When a (311)-oriented cubic SrF2 surface [Fm-3m] (8.8-Å-thick slab) is calculated with HSE06@PBE, the computed smallest direct gap is 7.095 eV. When a substitutional selenium impurity at the tellurium site in a sheet of Mo1 Te2 (site fraction 1/24) is calculated with HSE06@PBE, the ionization potential is 5.00 eV. When a (0001)-oriented A-type Y2O3 surface [P-3m1] (5.8-Å-thick slab) is calculated with DFT (LDA), the electron affinity is 2.91 eV. In the lab, Y2O3 (Ia-3) shows an electron affinity of 1.84 eV. When a substitutional phosphorus impurity at the selenium site (site 2 of 4) in Cd2 S1 Se1 [Pm] (site fraction 1/8) is calculated with DFT-PBE, the substitution energy is 2.09 eV. We ran DFT-r2SCAN on the neutral selenium self-interstitial in Se4 Ti5 [I4/m] (27-atom simulation cell) and found that its largest shift of a host atom is 1.552 Å. When a (100)-oriented In1 N4 Sc1 Y2 surface [I4/mmm] (11.9-Å-thick slab) is calculated with DFT (LDA), the computed smallest direct gap is 0.254 eV. When a sheet of GeSSe is calculated with DFT-r2SCAN (remark: doubtful), the electron affinity is 5.87 eV. We ran HSE06@PBE on a (100)-oriented Ge1 O4 Si1 surface [Pmn2_1] (5.6-Å-thick slab) and found that its computed band gap is 4.75 eV.